Compound & Space group & Functional & Remark & Formation energy [eV per atom] \\
\hline
orthorhombic Na2CdPb & Cmcm, no. 63 & DFT (r2SCAN) & - & -0.23 \\
cubic TaTcIrAl & P-43m, no. 215 & optB88-vdW & doubtful: it includes the strain energy of another functional's geometry & -0.71 \\
orthorhombic Nb2ZrTaW4Si4 & Amm2, no. 38 & r2SCAN+SOC & - & -0.38 \\
monoclinic VSnNbS6 & Cm, no. 8 & rev-vdW-DF2 & - & -0.78 \\
cubic SrAg4Sn & F-43m, no. 216 & DFT (PBEsol) & - & -0.26 \\
In2Al2As3Sb & R3m & LAK & doubtful: it includes the strain energy of another functional's geometry & -0.37 \\
tetragonal Y4CGa2 & I4/mmm, no. 139 & SevenNet-l3i5 (machine-learned potential) & doubtful: it relaxed to a cell whose proportions differ from the given one's by over 8% & -0.50 \\
tetragonal Fe5GaSn2 & I4/mmm, no. 139 & DFT (LDA) & doubtful: it relaxed to a cell whose proportions differ from the given one's by over 8% & 0.08 \\